Simulation summary

r²SCAN run on white tin (elemental tin), biaxial ε_∥ = +0.8%, (001) plane (remark: doubtful) finished: energy relative to the unstrained cell = 1.071 meV/atom
PET-OMAD-S (machine-learned potential) run on AlBN2 in R3m, -1% uniaxial strain along [0001] finished: energy relative to the unstrained cell = 1.643 meV/atom, uniaxial stress, positive in tension = -6.283 GPa
GGA-PBEsol run on delafossite RhCuO2, +1.6% biaxial strain parallel to (0001), zero out-of-plane strain finished: energy relative to the unstrained cell = 5.237 meV/atom, mean in-plane stress, positive in tension = 5.070 GPa
GGA-PBE run on ordered Sc0.5In0.5N in P4/mmm, No. 123, shear strain of +1.8% between the [001] and [110] directions finished: energy relative to the unstrained cell = 1.611 meV/atom, shear stress = 2.292 GPa
RPBE run on wurtzite boron monophosphide in P63mc, No. 186, +2% axial strain in the [0001] direction finished: energy relative to the unstrained cell = 6.091 meV/atom, uniaxial stress, positive in tension = 8.124 GPa
Tersoff (force field) run on zinc-blende gallium monoarsenide in F-43m, No. 216, +1.2% axial strain in the [110] direction finished: energy relative to the unstrained cell = 0.972 meV/atom, uniaxial stress, positive in tension = 1.143 GPa
GFN1-xTB (tight binding) run on cubic indium monophosphide in F-43m, No. 216, -0.75% axial strain in the [001] direction finished: energy relative to the unstrained cell = 0.217 meV/atom, uniaxial stress, positive in tension = -0.361 GPa
r²SCAN run on indium metal in I4/mmm, No. 139, biaxial ε_∥ = +0.5%, (110) plane (remark: doubtful) finished: energy relative to the unstrained cell = 0.174 meV/atom
SevenNet-0+D3(BJ) (machine-learned potential) run on rock-salt barium monoselenide in Fm-3m, No. 225, +2% biaxial strain parallel to (001), zero out-of-plane strain finished: energy relative to the unstrained cell = 8.918 meV/atom, mean in-plane stress, positive in tension = 1.891 GPa
r²SCAN run on beta-lithium aluminide in Fd-3m, No. 227, uniaxially strained by +3% along [111], zero transverse strain finished: energy relative to the unstrained cell = 5.239 meV/atom, uniaxial stress, positive in tension = 3.445 GPa
DFT-LDA run on YNiSb in F-43m, -1.5% uniaxial strain along [001] finished: energy relative to the unstrained cell = 3.071 meV/atom, uniaxial stress, positive in tension = -3.269 GPa
GGA-PBEsol run on cubic BaF2 in Fm-3m, -2% biaxial strain in the (111) plane finished: energy relative to the unstrained cell = 5.374 meV/atom, mean in-plane stress, positive in tension = -2.098 GPa
rev-vdW-DF2 run on AlInO3 in R3m, No. 160, biaxial ε_∥ = -1.5%, (0001) plane finished: energy relative to the unstrained cell = 6.022 meV/atom, mean in-plane stress, positive in tension = -5.593 GPa
rigid-ion Morse (force field) run on Mg3ZnO4 in Pm-3m, -3% biaxial strain in the (001) plane, other dimensions held finished: energy relative to the unstrained cell = 24.74 meV/atom, mean in-plane stress, positive in tension = -15.47 GPa
r²SCAN run on α-dilithium oxide, +2.4% biaxial strain parallel to (111), zero out-of-plane strain (remark: doubtful: the cell isn't fully relaxed) finished: energy relative to the unstrained cell = 2.800 meV/atom, mean in-plane stress, positive in tension = 4.227 GPa
GGA-PBEsol run on ordered AlAs0.5Sb0.5 in P-4m2, No. 115, -2.4% axial strain in the [001] direction finished: energy relative to the unstrained cell = 2.790 meV/atom, uniaxial stress, positive in tension = -1.374 GPa
r²SCAN run on Al3NP2 in P3m1, -0.8% biaxial strain in the (11-20) plane finished: energy relative to the unstrained cell = 1.603 meV/atom, mean in-plane stress, positive in tension = -1.863 GPa
PET-OMAD-S (machine-learned potential) run on CrB-type calcium monosilicide in Cmcm, No. 63, biaxial ε_∥ = +1.6%, (001) plane finished: energy relative to the unstrained cell = 4.046 meV/atom, mean in-plane stress, positive in tension = 1.694 GPa
GGA-PBE run on lithium fluoride in Fm-3m, No. 225, +0.5% axial strain in the [001] direction finished: energy relative to the unstrained cell = 0.059 meV/atom, uniaxial stress, positive in tension = 0.450 GPa
r²SCAN run on wurtzite ZnS in P63mc, +2.25% biaxial strain in the (0001) plane, other dimensions held finished: energy relative to the unstrained cell = 10.90 meV/atom, mean in-plane stress, positive in tension = 3.914 GPa
PBE+D3(BJ) run on fluorite-type strontium dichloride in Fm-3m, No. 225, biaxial ε_∥ = -1%, (110) plane finished: energy relative to the unstrained cell = 1.056 meV/atom, mean in-plane stress, positive in tension = -0.566 GPa
EAM (force field) run on B11 CuTi, -3.6% biaxial strain parallel to (110), zero out-of-plane strain finished: energy relative to the unstrained cell = 34.91 meV/atom, mean in-plane stress, positive in tension = -11.57 GPa
LAK run on ordered Ge0.25Si0.75 in P-4m2, No. 115, shear strain of +3% between the [110] and [001] directions finished: energy relative to the unstrained cell = 4.953 meV/atom, shear stress = 2.495 GPa
SevenNet-0 (machine-learned potential) run on NaCl-type tin monoarsenide, +1% axial strain in the [001] direction finished: energy relative to the unstrained cell = 0.949 meV/atom, uniaxial stress, positive in tension = 1.214 GPa